Simulation summary

Crystal & Symmetry & System & Functional & Result \\
\hline
Ba$_{3}$Ti$_{2}$O$_{7}$ & Fmm2, No. 42 & -1.5% strain applied along the [010] axis & r²SCAN & strain energy per atom 1.584 meV per atom; axial stress under uniaxial loading (tensile positive) -2.376 GPa \\
Y$_{2}$Sc$_{6}$C & Fm$\bar{3}$m, No. 225 & - & PBEsol & average volume per atom 23.1 Å³/atom \\
Ca$_{2}$YS$_{3}$ & P$\bar{3}$m1, No. 164 & +3% strain applied along the [0001] axis & mBEEF & density of states N(E) averaged over approximately E$_{F}$ ± 0.2 eV 0.226 states/eV per atom; strain energy per atom 6.157 meV per atom; axial stress under uniaxial loading (tensile positive) 2.876 GPa \\
Li2PbTe3 & Imm2 & - & HSE06 & computed smallest direct gap 0.824 eV; hole effective mass (harmonic mean over directions) 0.442 mₑ \\